Calculated properties

| compound | space group | functional | remark | energy of mixing from Li2PNbS6 and Na2PNbS6 in the R3 structure [meV/atom] |
|---|---|---|---|---|
| NaLiPNbS$_6$ | R3, #146 | PBEsol | doubtful: it includes the strain energy of another functional's geometry | -5.455 |